DFT results

formula & space group & functional & cell volume per atom [A^3/atom] \\
\hline
GdSeO$_3$Cl & Pnma & DFT-r2SCAN & 19.2 \\
Ca-Zn-Al compound CaZn$_2$Al$_2$ & P4/nmm & DFT-r2SCAN & 19.2 \\
InGa$_2$As$_2$Sb & I-4m2 & SevenNet-l3i5 (machine-learned potential) & 27.6 \\
Ca-Mg-Tl-Al compound CaMg$_2$Tl$_4$Al$_2$ & C2/m & DFT-PBEsol & 24.1 \\
Ti3Mo2Zn & P4/mmm & PET-OMat-S (machine-learned potential) & 15.9 \\
Ta-Nb-Mo compound Ta$_3$Nb$_4$Mo & Im-3m & DFT-HSE06 & 17.6 \\
Ca$_3$Sb$_2$P & P6$_3$ & DFT-PBEsol & 28.9 \\
LaSm3N4 & Pm-3m & MACE-MPA-0 (machine-learned potential) & 16.9 \\